DFT results

2H-carborundum, from an initial WZ structure by PBE+D3 → calculated Eg 2.3 eV [experimental value: band gap 3.3 eV (2H)]